DFT results

La6CuZn5 (Immm) | DFT-r2SCAN | density of electronic states at ε_F 0.92 per eV per atom